YLi2RbCl6 in R-3, #148, neutral interstitial Li, relative to the pure elements, supercell of 40 atoms by WC (remark: doubtful: it includes the strain energy of another functional's geometry) → E_f 1.31 eV
AuNbHf in P4/nmm, #129, neutral Nb vacancy, relative to the pure elements, supercell of 24 atoms by PBEsol → E_f 2.84 eV